Computed values

orthorhombic Si2Ti (space group Cmcm), vacancy-mediated cobalt diffusion, on the Ti site, paired with a V_Ti, axes a < c < b by PBEsol on r2SCAN geometries (remark: not checked against measurements; an upper bound; a lower path may be missing; activation energies built on it missed their lab check) => diffusion barrier along [100] 4.12 eV, upper estimate of the hopping barrier for two-dimensional migration within the (010) plane 4.29 eV, upper limit on the migration energy for diffusion in all three dimensions 6.02 eV, energy of the highest solute–vacancy exchange transition state above the lowest-energy solute–vacancy pair 2.44 eV
Mg segregant at the Ta-terminated Ir(111)/WC-type TaN(0001) coincidence interface, solute coverage 1 atom per 1.02 nm², 16:13 coincidence cell, 13.9° rotation, TaN strained 2.7% and 2.7% by r2SCAN (remark: not checked against measurements; an idealized interface, with no sites tried inside the TaN; the host has moments that may be an artifact; the conductor would break within itself first) => free-surface segregation energy in iridium, solute on the Ir fracture surface, referenced to a bulk substitutional site (negative if bound) -0.92 eV
amorphous Ga-Zn oxide (Ga:Zn = 5:1), Ga atom (bonded to 5 O at 1.86 to 2.13 Å) (the higher in coupling of 2 such), defect-free, quenched sample 8 by LAK on r2SCAN geometries (remark: such values missed their lab check; a learned potential made the glass) => ⁷¹Ga QCC (C_Q) -14.3 MHz
amino-functionalized (001) facet of monoclinic-phase HfO2, carrying 3.8 NH2 bridges and 3.8 OH bridges per nm², surface Hf atom (bonded to 6 O; 1.7 Å below the adsorbate-free surface's top heavy atom) beside intact adsorbed O3, surface coverage 0.95 nm⁻² by r2SCAN+rVV10 (remark: the surface is metastable, as it has a lower form; at best metastable, as a reacted form is lower; a bond of the surface opens) => minimum Hf–O bond length 1.99 Å, Hf-O bond length (max) 2.21 Å
hydroxylated wurtzite ZnO(0001), with 5.6 bridging OH per nm², reaction O-H* + In(acac)3 → O-In(acac)2* + Hacac (first ligand exchange), 1.08 nm² cell by RPBE//r2SCAN+rVV10 (remark: r2SCAN+rVV10 missed its lab check on barriers; a higher saddle may lie on the way; crowded by its periodic images; the polar slab has an unscreened field) => forward reaction barrier from the adsorbed state 0.85 eV, transition-state energy relative to the separated reactants 1.70 eV, E_b,rev referenced to the adsorbed products 0.20 eV
reaction Ir(C2H4)2(acac)* + H* → Ir(C2H4)2* + Hacac* on Ir(211), Hacac: acetylacetone (enol), acac: acetylacetonate by harmonic transition-state theory on rev-vdW-DF2 (remark: this method missed its lab check on barriers; DFT didn't follow the whole path) => log10 of the forward reaction rate per site in s⁻¹ at unit coverages and 200 °C 4.3, log10 of the forward reaction rate per site in s⁻¹ at unit coverages and 300 °C 5.9, log10 of the forward reaction rate per site in s⁻¹ at unit coverages and 400 °C 7.0, log10(k_rev/s⁻¹) at 300 °C, per site at unit coverages -8.7
Cl(ads) on NiSi(111) with Ni/Si termination and 2.6 H(ads) per nm² already present, supercell area of 1.16 nm² by rev-vdW-DF2 (remark: this method missed its lab check on clean surfaces; the layer rearranges into a higher form than its reference, and a lower one may exist) => energy of adsorption (negative = exothermic) -3.47 eV, E_ads − E_ads(clean surface), positive if weaker 0.37 eV
clean rutile TiO2(110), C atom (in C2H6N; bonded to 3 H and N; one of 2 alike) of reacted Hf(NMe2)4 (split into C6H18HfN3 (on O and Ti) and C2H6N (on Ti)), surface coverage 0.87 nm⁻² by PBEsol ΔSCF on r2SCAN+rVV10 geometries (remark: its lab check passed, but had no case like this; other products may be lower) => C 1s binding energy (referenced to the vacuum level of the adsorbate-free surface, calibrated to one measured line) 291.12 eV
amorphous SiO2 with 4.1 OH per nm², reaction O-H* + O-GeH3* → (O)2GeH2* + H2 (later ligand exchange; following O-H* + Ge2H6 → O-GeH3* + GeH4; the grafted Ge is bonded to one O of the surface; GeH3 = germyl), 1.45 nm² cell by transition-state theory on ωB97M-V//r2SCAN+rVV10 (remark: r2SCAN+rVV10 missed its lab check on barriers; may be largely strain; one patch of a glass that a learned potential made) => log10[k(100 °C)/s⁻¹] -16.8, log10[k(200 °C)/s⁻¹] -10.8, log10[k(300 °C)/s⁻¹] -6.9, log10[k(400 °C)/s⁻¹] -4.2
bare GaAs(110), etch step CH3F(g) → CH3 (on 1 As) + F (on 1 Ga) (CH3F breaking its C-F bond), 1.35 nm² cell by HSE06-D3(BJ)//r2SCAN+rVV10 (remark: not checked against measurements) => ΔE‡ relative to the adsorbed reactants 0.81 eV, transition-state energy relative to the separated reactants 0.42 eV, backward barrier 1.90 eV, overall forward barrier (maximum energy rise between any two states in reaction order) 0.81 eV
6-layer WS2 with AbA CaC AbA CaC AbA BcB stacking, stacking sequence read from the bottom up, capital letters denote anions by optB86b-vdW (remark: not checked against measurements) => lattice parameter fixed to that of the isolated monolayer 3.168 Å, potential step ΔV (upper minus lower vacuum) -57.7 mV, out-of-plane dipole moment per unit area P_2D (positive upward) -0.511 pC/m
MgO (space group Fm-3m), Zr on Mg's site, charge +1, 1 unpaired electron, no free-carrier scattering, 1e20 defects/cm³ by HSE06 (partly with r2SCAN force constants) + T-matrix and Boltzmann transport (remark: the same calculation in r2SCAN missed its lab check on dopants that give free carriers; the defect's scattering is probably a little low; leaves out scattering by the defect's spin or reorientation) => k_L (T = 200 K) 57.8 W m-1 K-1, k_L (T = 400 K) 30.7 W m-1 K-1, k_L (T = 600 K) 20.5 W m-1 K-1
amorphous In-Ga oxide (In:Ga = 1:1), Ga atom (bonded to 5 O; 3.75 Å from the defect) at an O vacancy with one H 3.0 Å away (charge +1; as H on metal; the missing O was bonded to 2 In and 2 Ga; the metals nearest to the vacant site are In at 2.2 Å, Ga at 2.4 Å, Ga at 2.4 Å, In at 2.8 Å and Ga at 3.4 Å) by HSE06 on r2SCAN geometries (remark: such values missed their lab check; a learned potential made the glass) => ⁷¹Ga QCC (C_Q) 13.3 MHz
pristine Au(111), ordered monolayer of the phosphonic acid C12H24F3O3P (R-PO(OH)2 → RPO3H* + ½ H2, R = 12,12,12-trifluorododecyl), coverage 3.43 molecules nm⁻², 1 per surface cell by BEEF-vdW on rev-vdW-DF2 geometries (remark: this kind of calculation missed its lab check; such changes were mostly too negative; without the herringbone reconstruction) => work function change upon coating 0.17 eV
β-Ga2O3(010), hydroxylated, terminal OH 5.8 nm⁻², bridging OH 5.8 nm⁻², reaction O-In(NMe2)2* + H2O → O-In(NMe2)(OH)* + HNMe2 (co-reactant's ligand exchange; following O-H* + In(NMe2)3 → O-In(NMe2)2* + HNMe2; the grafted In is bonded to one O and two OH of the surface), 1.37 nm² supercell by rev-vdW-DF2//r2SCAN+rVV10 (remark: r2SCAN+rVV10 missed its lab check on barriers; a barrierless path may exist; a higher saddle may lie on the way; the saddle covers only a later part of the step; the saddle covers only part of the step) => E_b,rev referenced to the adsorbed products 0.01 eV
amorphous oxide of In and Zn in the atomic ratio 2:1, O atom (bonded to 3 In; 1.73 Å from the defect) at interstitial H (charge -1; as a hydroxyl; nearest metals Zn at 2.4 Å, In at 2.8 Å, In at 2.9 Å, In at 3.0 Å and In at 3.1 Å) by LAK on r2SCAN geometries (remark: such values missed their lab check; a learned potential made the glass; metals trap two of the electrons, and in HSE06 such forms are almost never as stable as charge +1; the sign means little, as η is near 1) => ¹⁷O NMR quadrupolar coupling parameter C_Q 2.00 MHz
β-Si3N4 (10-10) with surface densities of 4.5 nm⁻² for NH2 and 4.5 nm⁻² for NH, N atom (bonded to 2 C and Hf; one of 4 alike) of intact adsorbed Hf(NMe2)4, surface coverage 0.76 nm⁻² by r2SCAN+rVV10 => bond distance R(N–C) 1.45 Å, bond distance R(N–Hf) 2.08 Å, perpendicular height above the outermost heavy atom of the adsorbate-free substrate 3.0 Å
pristine Ru(0001), C atom (in C13H17HfO; bonded to H, 2 C and Hf; one of 6 alike) of reacted Hf(MeCp)2Me(OMe) (split into C13H17HfO (on Ru) and CH3 (on Ru)), surface coverage 0.63 nm⁻² by PBEsol ΔSCF on r2SCAN+rVV10 geometries (remark: not checked against measurements; other products may be lower; a charge-transfer final state, so the main line may lie higher) => core-level C 1s binding-energy shift (relative to C bonded to H, 2 C and Hf in gaseous Hf(MeCp)2Me(OMe), a weighted mean over 8 such atoms, after adding the adsorbate-free surface's work function) -0.06 eV
adsorbed HfI4 on Hf/N-terminated HfN(100) by optB88-vdW//rev-vdW-DF2 (remark: the same calculation in rev-vdW-DF2 missed its lab check) => energy of adsorption (negative = exothermic) -4.97 eV, E_f [reference phases: Hf(s), HI(g), H2(g)] -10.20 eV
hexagonal B2Nb (space group P6/mmm), Cl bound to the B vacancy, Cl coordinated by 1 B by r2SCAN (remark: not checked against measurements; the real crystal is probably full of vacancies, unlike this ideal one; the small cell strains the interstitial, raising its energy) => E_b of interstitial Cl to the vacancy (no ZPE, E_b > 0 for attraction) 3.36 eV, binding energy E_b between the vacancy and the Cl interstitial (zero-point vibrations included, positive if binding is favourable) 3.39 eV
4H-CSi (space group P6_3mc), pair made of vanadium substituting for silicon and scandium substituting for silicon, on two quasi-cubic Si lattice sites, total spin moment 1 μB in the +1 charge state and 0 μB in the 0 charge state, a metastable rather than ground state in the 0 charge state by HISS (remark: such values missed their lab check) => emission linewidth at 0 K for electron capture by the +1 charge state 0.44 eV
amorphous In-Ga-Zn-O (In:Ga:Zn = 3:1:1), O atom (bonded to 2 In and 2 Zn; to 2 In and 1 Zn without the defect; 2.55 Å from the defect) at an O vacancy with one H 3.9 Å away (charge +1; as H on metal; the missing O was bonded to 1 In and 3 Zn; the metals nearest to the vacant site are Zn at 2.0 Å, Zn at 2.1 Å, Zn at 2.4 Å, In at 2.5 Å and In at 3.0 Å) by r2SCAN (remark: not checked against measurements; a learned potential made the glass; without the cell's charged background, about 0.2 eV higher per unit of positive charge; with the core hole its sign may differ) => initial-state ΔBE(O 1s) vs. the O mean in the defect-free film 0.27 eV, initial-state oxygen 1s core-electron binding energy minus that of the same atom without the defect 0.69 eV
zinc-blende ZnS (space group F-43m), Zr on Zn's site by r2SCAN => net atomic charge of Zr from Bader analysis, defect charge state +2 2.15 e, net atomic charge of Zr from Bader analysis, defect charge state +1 1.86 e, net atomic charge of Zr from Bader analysis, defect charge state 0 1.52 e
zinc blende GaN with Zn on 37.5% of the cation sites and Mo on 12.5% of the cation sites, stress-free, one quasi-random Ga24Zn18Mo6N48 cell by r2SCAN+rVV10 => average Bader charge per Ga atom 1.65 e, average Bader charge per Zn atom 1.11 e, average Bader charge per Mo atom 2.21 e, average Bader charge per N atom -1.52 e
H interstitial adjacent to the In-terminated InAs(001)/HfO2 interface, 1.3 Å into the InAs from interface 1, the upper cation-terminated (001) face of InAs against HfO2, bonded to 1 O at charge +1, bonded to 1 O at charge -1 by TASK (remark: one site in one model; the H stays a proton, with its electrons on the stack's own atoms; its depth differs with its charge; the same calculation in HSE06 missed its lab check) => Hubbard U of the defect level, U_eff, with q = 0 as the middle charge state -3.05 eV
amorphous oxide of In and Ga in the atomic ratio 1:2, O atom (bonded to 2 In and 2 Ga; to 2 In and 1 Ga without the defect; 3.41 Å from the defect) at interstitial H (charge -1; as a hydroxyl; nearest metals In at 2.5 Å, In at 2.5 Å, In at 2.5 Å, Ga at 2.9 Å and Ga at 3.1 Å) by r2SCAN (remark: not checked against measurements; a learned potential made the glass; metals trap two of the electrons, and in HSE06 such forms are almost never as stable as charge +1; includes a lasting rearrangement of the glass; without the cell's charged background, about 0.2 eV higher per unit of positive charge; with the core hole its sign may differ) => initial-state ΔBE(O 1s) vs. the O mean in the defect-free film -0.12 eV, initial-state oxygen 1s core-electron binding energy minus that of the same atom without the defect 0.61 eV
gaseous Rh(dmae), name: (2-dimethylaminoethoxo)rhodium by binary-encounter-Bethe (BEB) theory on Hartree-Fock orbitals with an ωB97M-V threshold (remark: not checked against measurements; a ground state's spin is unsure; spin-contaminated) => total electron impact ionisation cross-section at 8 eV 0.482 Å², total electron impact ionisation cross-section at 10 eV 1.24 Å², total electron impact ionisation cross-section at 12 eV 2.38 Å², total electron impact ionisation cross-section at 15 eV 4.43 Å², total electron impact ionisation cross-section at 20 eV 8.61 Å²
lone ruthenium adatom on monolayer MoTe2 by r2SCAN+rVV10 (remark: this method missed its lab check on metal adatoms; one such structure, met by chance) => adsorption energy relative to the gas-phase atom after incorporation into or restructuring of the surface -4.134 eV
clean ZrN(100) surface, ordered monolayer of the carboxylic acid C7H6O2 (R-COOH → RCOO* + ½ H2, R = phenyl), coverage 3.82 molecules nm⁻², 2 per surface cell by rev-vdW-DF2 (remark: this kind of calculation missed its lab check; such changes were mostly too negative) => work function change upon coating -0.07 eV
atomic I adsorbed on Al-terminated D023-ZrAl3(110) by detailed balance with unit sticking on optB88-vdW//rev-vdW-DF2 (remark: the same calculation in rev-vdW-DF2 missed its lab check on binding energies) => log10 of the thermal desorption rate constant k_des in s⁻¹ at 200 °C -18.7, log10 of the thermal desorption rate constant k_des in s⁻¹ at 300 °C -13.0, log10 of the thermal desorption rate constant k_des in s⁻¹ at 400 °C -9.0
bixbyite In2O3 (space group Ia-3), F_i–Mo_In complex, charge +1, spin 1/2, on the In site with 6 O at a mean 2.19 Å, about C1 symmetry, nucleus: In with 6 O at 2.17 to 2.31 Å, 3.75 Å from the atom with the most spin by HSE06 (remark: the isotropic part lacks core polarization) => ¹¹⁵In hyperfine A-tensor eigenvalue with the smallest absolute value 49.2 MHz, intermediate-magnitude principal value of the ¹¹⁵In hyperfine tensor 49.5 MHz, A(¹¹⁵In) principal value (largest in magnitude) 58.1 MHz
amorphous oxide of Ga and Zn in the atomic ratio 2:1, O atom (bonded to 2 Ga and 1 Zn; 3.41 Å from the defect) at an O vacancy (charge 0; the missing O was bonded to 3 Ga; nearest metals Ga at 1.4 Å, Ga at 1.9 Å, Ga at 2.7 Å, Zn at 3.2 Å and Ga at 3.5 Å) by HSE06 on r2SCAN geometries (remark: such values missed their lab check; a learned potential made the glass) => ¹⁷O NMR quadrupolar coupling parameter C_Q 5.32 MHz